Computed values

wurtzite GaN with Zn on 16.7% of the cation sites and Zr on 16.7% of the cation sites, (0001) film at -2% biaxial strain, one quasi-random Ga32Zn8Zr8N48 cell, single domain by LDA (remark: not checked against measurements) -> stiffness tensor element c11 311 GPa, stiffness tensor element c12 159 GPa, stiffness tensor element c13 129 GPa, stiffness tensor element c33 310 GPa, stiffness tensor element c44 66 GPa
wurtzite AlN with 16.7% Mg and 8.33% Ta on the cation sublattice, (0001) film, biaxial strain ε = +1%, one Al₃₆Mg₈Ta₄N₄₈ quasirandom cell, no domain walls by r²SCAN+rVV10 (remark: not checked against measurements) -> stiffness tensor element c11 326 GPa, stiffness tensor element c12 123 GPa, stiffness tensor element c13 111 GPa, stiffness tensor element c33 256 GPa, stiffness tensor element c44 109 GPa
wurtzite GaN with 8.33% Zn on the cation sublattice and 8.33% O on the anion sublattice, fully relaxed, single Ga₄₄Zn₄N₄₄O₄ SQS, single domain by HSE06 (remark: not checked against measurements) -> stiffness tensor element c11 347 GPa, stiffness tensor element c12 131 GPa, stiffness tensor element c13 97 GPa, stiffness tensor element c33 380 GPa, stiffness tensor element c44 93 GPa
Sr-doped polar orthorhombic ZrO₂ (Pca2₁) with Sr on 3.12% of cation sites and charge-compensating vacancies on 1.56% of O sites, (111) film, +1% biaxial strain, Zr₃₁SrO₆₃ SQS cell, single domain, axis 1 = long axis, axis 3 ∥ P (fluorite reference) by r²SCAN+rVV10 (remark: not checked against measurements) -> stiffness tensor element c11 328 GPa, stiffness tensor element c22 357 GPa, stiffness tensor element c33 357 GPa, stiffness tensor element c23 115 GPa, stiffness tensor element c13 97 GPa, stiffness tensor element c12 125 GPa
polar orthorhombic (Pca21) Hf₀.₅Zr₀.₅O₂ with Ti on 25% of the cation sites, 0 GPa, Hf₁₂Zr₁₂Ti₈O₆₄ quasirandom supercell, single configuration, single domain, 1-axis on the long axis, 3-axis on the polarization vector as defined from cubic fluorite by LDA (remark: not checked against measurements) -> stiffness tensor element c11 349 GPa, stiffness tensor element c22 390 GPa, stiffness tensor element c33 376 GPa, stiffness tensor element c23 125 GPa, stiffness tensor element c13 98 GPa, stiffness tensor element c12 134 GPa
wurtzite AlN with Ca on 8.33% of the cation sites and Ti on 8.33% of the cation sites, (0001) film at -1% biaxial strain, one quasi-random Al40Ca4Ti4N48 cell, single domain by PBEsol (remark: not checked against measurements) -> stiffness tensor element c11 328 GPa, stiffness tensor element c12 147 GPa, stiffness tensor element c13 118 GPa, stiffness tensor element c33 296 GPa, stiffness tensor element c44 89 GPa
polar orthorhombic (Pca21) HfO2 with La on 6.25% of the cation sites, Y on 6.25% of the cation sites and compensating vacancies on 3.12% of the O sites, stress-free, one quasi-random Hf28La2Y2O62 cell, single domain, axis 1 the long one and 3 along the polarization as counted from fluorite by PBEsol (remark: not checked against measurements) -> stiffness tensor element c11 344 GPa, stiffness tensor element c22 369 GPa, stiffness tensor element c33 373 GPa, stiffness tensor element c23 133 GPa, stiffness tensor element c13 119 GPa, stiffness tensor element c12 144 GPa
wurtzite AlN with 16.7% Ca and 16.7% Ti on the cation sublattice, (0001) film, biaxial strain ε = +2%, one Al₃₂Ca₈Ti₈N₄₈ quasirandom cell, no domain walls by PBEsol (remark: not checked against measurements) -> stiffness tensor element c11 254 GPa, stiffness tensor element c12 116 GPa, stiffness tensor element c13 108 GPa, stiffness tensor element c33 183 GPa, stiffness tensor element c44 89 GPa
wurtzite Al₀.₇₅Sc₀.₂₅N with 8.33% B on the cation sublattice, (0001) film, biaxial strain ε = +2%, one Al₃₂Sc₁₂B₄N₄₈ quasirandom cell, no domain walls by r2SCAN (remark: not checked against measurements) -> stiffness tensor element c11 281 GPa, stiffness tensor element c12 120 GPa, stiffness tensor element c13 116 GPa, stiffness tensor element c33 202 GPa, stiffness tensor element c44 112 GPa
wurtzite Al₀.₆₇Sc₀.₃₃N with 16.7% Lu on the cation sublattice, fully relaxed, single Al₂₄Sc₁₆Lu₈N₄₈ SQS, single domain by r2SCAN (remark: not checked against measurements) -> stiffness tensor element c11 269 GPa, stiffness tensor element c12 149 GPa, stiffness tensor element c13 133 GPa, stiffness tensor element c33 160 GPa, stiffness tensor element c44 101 GPa
polar orthorhombic (Pca21) Hf₀.₅Zr₀.₅O₂ with N on 9.38% of the anion sites and compensating vacancies on 4.69% of the O sites, 0 GPa, Hf₁₆Zr₁₆O₅₅N₆ quasirandom supercell, single configuration, single domain, 1-axis on the long axis, 3-axis on the polarization vector as defined from cubic fluorite by r2SCAN (remark: not checked against measurements; a more distorted form of the stress-free polar phase is lower) -> stiffness tensor element c11 364 GPa, stiffness tensor element c22 413 GPa, stiffness tensor element c33 395 GPa, stiffness tensor element c23 139 GPa, stiffness tensor element c13 116 GPa, stiffness tensor element c12 145 GPa
wurtzite BeO with Zn on 4.17% of the cation sites, stress-free, one quasi-random Be46Zn2O48 cell, single domain by r2SCAN (remark: not checked against measurements) -> stiffness tensor element c11 438 GPa, stiffness tensor element c12 126 GPa, stiffness tensor element c13 93 GPa, stiffness tensor element c33 475 GPa, stiffness tensor element c44 138 GPa
Ga-doped polar orthorhombic Hf₀.₅Zr₀.₅O₂ (Pca2₁) with Ga on 6.25% of cation sites and charge-compensating vacancies on 1.56% of O sites, (001) film, 0% biaxial strain, Hf₁₅Zr₁₅Ga₂O₆₃ SQS cell, single domain, axis 1 = long axis, axis 3 ∥ P (fluorite reference) by LDA (remark: not checked against measurements) -> stiffness tensor element c11 363 GPa, stiffness tensor element c22 398 GPa, stiffness tensor element c33 399 GPa, stiffness tensor element c23 140 GPa, stiffness tensor element c13 121 GPa, stiffness tensor element c12 153 GPa
polar orthorhombic (Pca21) Hf0.5Zr0.5O2 with Al on 6.25% of the cation sites and Ta on 6.25% of the cation sites, stress-free, one quasi-random Hf14Zr14Al2Ta2O64 cell, single domain, axis 1 the long one and 3 along the polarization as counted from fluorite by r²SCAN+rVV10 (remark: not checked against measurements) -> stiffness tensor element c11 337 GPa, stiffness tensor element c22 392 GPa, stiffness tensor element c33 391 GPa, stiffness tensor element c23 130 GPa, stiffness tensor element c13 96 GPa, stiffness tensor element c12 127 GPa
wurtzite Ga₀.₇₅Sc₀.₂₅N with 12.5% Y on the cation sublattice, fully relaxed, single Ga₃₀Sc₁₂Y₆N₄₈ SQS, single domain by PBEsol (remark: not checked against measurements) -> stiffness tensor element c11 246 GPa, stiffness tensor element c12 137 GPa, stiffness tensor element c13 117 GPa, stiffness tensor element c33 186 GPa, stiffness tensor element c44 71 GPa
polar orthorhombic (Pca21) HfO2 with Y on 12.5% of the cation sites, Ce on 6.25% of the cation sites and compensating vacancies on 3.12% of the O sites, stress-free, one quasi-random Hf26Y4Ce2O62 cell, single domain, axis 1 the long one and 3 along the polarization as counted from fluorite by PBEsol (remark: not checked against measurements; the polar phase is strongly distorted) -> stiffness tensor element c11 349 GPa, stiffness tensor element c22 393 GPa, stiffness tensor element c33 384 GPa, stiffness tensor element c23 133 GPa, stiffness tensor element c13 113 GPa, stiffness tensor element c12 131 GPa
Gd–Ce co-doped polar o-phase ZrO₂ (Pca2_1) with Gd on 6.25% and Ce on 3.12% of cation sites, compensated by vacancies on 1.56% of O sites, 0 GPa, Zr₂₉Gd₂CeO₆₃ quasirandom supercell, single configuration, single domain, 1-axis on the long axis, 3-axis on the polarization vector as defined from cubic fluorite by r²SCAN+rVV10 (remark: not checked against measurements) -> stiffness tensor element c11 349 GPa, stiffness tensor element c22 370 GPa, stiffness tensor element c33 366 GPa, stiffness tensor element c23 125 GPa, stiffness tensor element c13 115 GPa, stiffness tensor element c12 142 GPa
wurtzite AlN with 33.3% La on the cation sublattice, (0001) film, biaxial strain ε = -1%, one Al₃₂La₁₆N₄₈ quasirandom cell, no domain walls by LDA (remark: not checked against measurements) -> stiffness tensor element c11 206 GPa, stiffness tensor element c12 121 GPa, stiffness tensor element c13 106 GPa, stiffness tensor element c33 246 GPa, stiffness tensor element c44 40 GPa
Si-doped polar orthorhombic (Pca2_1) Hf₀.₅Zr₀.₅O₂ with Si on 6.25% of the cation sites and uncompensated vacancies on 3.12% of the O sites, 0 GPa, Hf₁₅Zr₁₅Si₂O₆₂ quasirandom supercell, single configuration, single domain, 1-axis on the long axis, 3-axis on the polarization vector as defined from cubic fluorite by r²SCAN+rVV10 (remark: not checked against measurements; the polar phase is strongly distorted) -> stiffness tensor element c11 310 GPa, stiffness tensor element c22 377 GPa, stiffness tensor element c33 382 GPa, stiffness tensor element c23 129 GPa, stiffness tensor element c13 99 GPa, stiffness tensor element c12 125 GPa
wurtzite AlN with Lu on 25% of the cation sites, stress-free, one quasi-random Al36Lu12N48 cell, single domain by PBEsol (remark: not checked against measurements) -> stiffness tensor element c11 291 GPa, stiffness tensor element c12 136 GPa, stiffness tensor element c13 122 GPa, stiffness tensor element c33 239 GPa, stiffness tensor element c44 90 GPa
wurtzite AlN with B on 4.17% of the cation sites and Lu on 4.17% of the cation sites, stress-free, one quasi-random Al44B2Lu2N48 cell, single domain by r²SCAN+rVV10 (remark: not checked against measurements) -> stiffness tensor element c11 390 GPa, stiffness tensor element c12 141 GPa, stiffness tensor element c13 115 GPa, stiffness tensor element c33 369 GPa, stiffness tensor element c44 117 GPa
wurtzite GaN with Sc on 33.3% of the cation sites, (0001) film at +3% biaxial strain, one quasi-random Ga32Sc16N48 cell, single domain by r²SCAN+rVV10 (remark: not checked against measurements) -> stiffness tensor element c11 260 GPa, stiffness tensor element c12 121 GPa, stiffness tensor element c13 114 GPa, stiffness tensor element c33 173 GPa, stiffness tensor element c44 93 GPa
wurtzite AlN with 25% Ca and 25% Ge on the cation sublattice, fully relaxed, single Al₂₄Ca₁₂Ge₁₂N₄₈ SQS, single domain by PBEsol (remark: not checked against measurements) -> stiffness tensor element c11 242 GPa, stiffness tensor element c12 116 GPa, stiffness tensor element c13 100 GPa, stiffness tensor element c33 233 GPa, stiffness tensor element c44 73 GPa
polar orthorhombic (Pca21) Hf0.5Zr0.5O2 with Ce on 6.25% of the cation sites, (001) film at -1% biaxial strain, one quasi-random Hf15Zr15Ce2O64 cell, single domain, axis 1 the long one and 3 along the polarization as counted from fluorite by PBEsol (remark: not checked against measurements) -> stiffness tensor element c11 400 GPa, stiffness tensor element c22 386 GPa, stiffness tensor element c33 387 GPa, stiffness tensor element c23 140 GPa, stiffness tensor element c13 131 GPa, stiffness tensor element c12 173 GPa